{"formula": "free-standing rutile (P42/mnm) TiO2(110) slab with 6 cation layers", "case": "2×1 cell, bare, 1 Y_Ti + 1 H_i per 38 Å² cell, dopants in the second cation layer", "xc": "r2SCAN on r2SCAN+rVV10 geometries", "remark": "the same calculation in r2SCAN+rVV10 missed its lab check", "segregation energy relative to the middle of the film (negative = favorable) [eV per Y]": -0.198}
{"formula": "amorphous In-Ga-Zn oxide (In:Ga:Zn = 1:3:6)", "case": "O atom (bonded to 1 Ga and 2 Zn; 3.49 Å from the defect) at an O vacancy holding two H (charge 0; as two H on metals; the missing O was bonded to 1 Ga and 3 Zn; nearest metals Ga at 1.6 Å, Zn at 2.1 Å, Zn at 2.2 Å, Zn at 2.7 Å and Zn at 3.4 Å)", "xc": "LAK on r2SCAN geometries", "remark": "such values missed their lab check; a learned potential made the glass; the sign means little, as η is near 1", "C_Q (e²qQ/h) of ¹⁷O [MHz]": -4.80}
{"formula": "adsorbate-free Ir(111)", "case": "C atom (in C5H7O2; bonded to H and 2 C, and to Ir of the surface) of the adsorbed product of the step Cu(acac)2 → Cu(acac)* + acac*, surface concentration Γ = 0.98 nm⁻²", "xc": "PBEsol ΔSCF on r2SCAN+rVV10 geometries", "remark": "its lab check passed, but had no case like this; the product may have lower forms", "EB(C 1s) (EF = 0, calibrated to one experimental line) [eV]": 284.28}
{"formula": "amorphous oxide of In and Zn in the atomic ratio 1:5", "case": "Zn atom (bonded to 4 O; 2.40 Å from the defect) at interstitial H (charge -1; as a hydroxyl; nearest metals Zn at 2.4 Å, Zn at 2.4 Å, In at 2.6 Å, Zn at 2.7 Å and In at 2.9 Å)", "xc": "LAK on r2SCAN geometries", "remark": "such values missed their lab check; a learned potential made the glass; it may ionize in a larger cell; metals trap two of the electrons, and in HSE06 such forms are almost never as stable as charge +1; the sign means little, as η is near 1", "QCC C_Q for Zn-67 [MHz]": -12.1}
{"formula": "Ge", "case": "substitutional Cd impurity (Cd_{Ge}), at the measured lattice, charge 0, spin 1, about C3v symmetry, nucleus: Ge with 4 Ge at 2.45 to 2.46 Å, 3.94 Å from the atom with the most spin, mean of 6 alike", "xc": "HSE06", "remark": "probably depends on the cell's size; sensitive to the k-mesh", "N↑ − N↓ in the atom's Voronoi cell [electrons]": 0.034, "s-projected spin magnetization within the atom's PAW sphere [electrons]": 0.001, "p-projected spin magnetization within the atom's PAW sphere [electrons]": 0.021, "integrated d spin density inside the atomic PAW sphere [electrons]": 0.001}
{"formula": "anatase TiO2", "case": "Al substitutional on Ti (Al_{Ti}), M_tot = 1 μ_B at q = 0, M_tot = 0 μ_B at q = -1", "xc": "HISS", "remark": "the same atoms are lower as another defect; such values missed their lab check", "spectral width of the emission at T = 0 K (e⁻ capture, initial q = 0) [eV]": 0.71}
{"formula": "rutile cell of 16 TiO2 formula units in which 1 Be and 1 W occupy Ti sites", "case": "lowest-energy arrangement identified, zero stress, space group P1, ideal rutile cell setting with a ≤ b", "xc": "LDA", "remark": "not checked against measurements; the rutile cell is partly reconstructed; the rutile cell can't hold a distortion that may lower it", "lattice parameter a [angstrom]": 4.548, "b lattice parameter [angstrom]": 4.603, "c-axis length [angstrom]": 2.914, "formula-unit volume [Å3]": 30.49, "max. cell-angle deviation from 90° [deg]": 0.2}
{"formula": "amorphous Ga-Zn oxide (Ga:Zn = 1:2)", "case": "O atom (bonded to 1 Ga and 3 Zn; to 1 Ga and 2 Zn without the defect; 3.96 Å from the defect) at interstitial H (charge -1; as a hydroxyl; nearest metals Zn at 2.2 Å, Zn at 2.4 Å, Zn at 2.5 Å, Zn at 2.6 Å and Zn at 2.7 Å)", "xc": "r2SCAN", "remark": "not checked against measurements; a learned potential made the glass; metals trap two of the electrons, and in HSE06 such forms are almost never as stable as charge +1; includes a lasting rearrangement of the glass; without the cell's charged background, about 0.2 eV higher per unit of positive charge; with the core hole its sign may differ", "O 1s binding energy shift without final-state effects, relative to the O average in the defect-free film [eV]": 0.47, "defect-induced initial-state shift in the O 1s binding energy of the same atom [eV]": 0.82}
{"formula": "Ta-O hydrolysis step in acidic wet etching of Ta2O5 (modeled by the TaO(OH)2-OTaO(OH)2 cluster) with aqueous H3O⁺", "case": "1 M etchant, +2 explicit H2O, hydrolytic cleavage", "xc": "ωB97M-V/C-PCM//B3LYP-D4", "remark": "this method missed its lab check; no saddle was found, so a constrained structure stands in for it; includes the metal's uptake of water; the metal may hold too few waters; forms with a further bridge, which can be much lower, were left out", "activation free energy ΔG‡ for breaking the Ta-O bond at 25 °C (referenced to infinitely separated reactants) [kJ mol⁻¹]": -47.9}
{"formula": "wurtzite Al0.75Sc0.25N with Mg on 8.33% of the cation sites and Si on 8.33% of the cation sites", "case": "stress-free, one quasi-random Al28Sc12Si4Mg4N48 cell, uniform polarization reversal through the layered hexagonal structure", "xc": "r2SCAN", "remark": "the same calculation in r2SCAN+rVV10 missed its lab check; real films switch at far lower fields", "intrinsic coercive field from max. dE/dP along the path, forward switching [MV/cm]": 18.1, "intrinsic switching field from the maximum slope of the energy path, backward [MV/cm]": 18.0}
{"formula": "BSG oxide with a 4:15 B-to-Si atomic ratio (simulation cell Si30B8O72)", "case": "reaction Si-O + HCl → Si-Cl + H-O of one molecule with one Si-O bond, single site chosen for a low-energy product: bond length 1.63 Å, Si under attack bound to 4 O, departing O bound to 1 B and 1 Si with a bond angle of 137°", "xc": "r2SCAN+rVV10", "remark": "not checked against measurements; the glass is a bond-switching model", "energy of the molecular precursor state relative to the gas-phase molecule plus the empty glass [eV]": 0.61}
{"formula": "Nd-substituted wurtzite GaN (33.3% cation-site substitution)", "case": "fully relaxed, single Ga32Nd16N48 SQS, single domain", "xc": "LDA", "remark": "not checked against measurements", "elastic stiffness constant C11 [GPa]": 202, "elastic stiffness constant C12 [GPa]": 113, "elastic stiffness constant C13 [GPa]": 115, "elastic stiffness constant C33 [GPa]": 225, "elastic stiffness constant C44 [GPa]": 46}
{"formula": "NH2/NH-terminated β-Si3N4(0001) with 6.0 NH2 nm⁻² and 6.0 NH nm⁻²", "case": "C atom (in a molecule with no bond to the surface; bonded to 3 H and C; one of 6 alike) of intact adsorbed 2,2,6,6-tetramethyl-3,5-heptanedione (enol), surface concentration Γ = 0.67 nm⁻²", "xc": "HSE06 ΔSCF on r2SCAN+rVV10 geometries", "remark": "its lab check passed, but had no case like this", "BE(C 1s) relative to E_vac of the surface prior to adsorption (single-line experimental calibration) [eV]": 289.25}
{"formula": "Lu in place of Hf at the 180° domain wall on (010) in polar orthorhombic (Pca21) Hf0.5Zr0.5O2", "case": "with the tetragonal pattern reversed and the polar layers in register, which is locally Pbca, cations ordered in planes that alternate along c, charge -1, defect at (0, 0, 0) of the non-polar parent's cell, one defect per 53 Å² of wall", "xc": "r2SCAN+rVV10", "minimum bond length at Lu in the minimum-energy configuration at the domain wall [angstrom]": 2.14, "q_Bader(Lu) at the most stable domain-wall site [e]": 2.22, "shortest bond distance around Lu in the more stable domain [angstrom]": 2.13, "AIM charge of Lu (Bader partitioning) in the domain of lowest energy [e]": 2.22}
{"formula": "4H-SiC", "case": "Mo in an interstitial position (Mo_{i}), 4H polytype, charge +2, spin 1, about Cs symmetry, nucleus: Si with 4 C at 1.77 to 2.07 Å and 1 Mo at 2.20 Å, 2.2 Å from the atom with the most spin", "xc": "PBEsol on HSE06 geometries", "remark": "the ground state is unsure; the isotropic part lacks core polarization", "Si-29 contact hyperfine constant [MHz]": 7.89, "²⁹Si dipolar hyperfine coupling T (A∥ = a_iso + 2T) [MHz]": -0.77}
{"formula": "reaction Ta(CH3)3Cl2* → Ta(CH2)(CH3)2Cl2* + H* on Al-terminated Al3Ta(110) precovered with 17.2 H per nm²", "case": "A = 1.4 nm²", "xc": "optB88-vdW//rev-vdW-DF2", "remark": "the same calculation in rev-vdW-DF2 missed its lab check on clean surfaces' barriers; the surface itself rearranges; the layer rearranges into a higher form than its reference, and a lower one may exist; the search may have missed a lower arrangement of the layer; may include a further rebuilding of the surface; a lower path may have been missed", "Ea from the adsorbed reactant [eV]": 1.46, "TS energy vs. gas-phase reactant [eV]": 0.69}